r²SCAN+U run on MoO(SO4) in P-1, (01-1) surface, ending in S over O, from the bulk band edges finished: electron affinity = 4.42 eV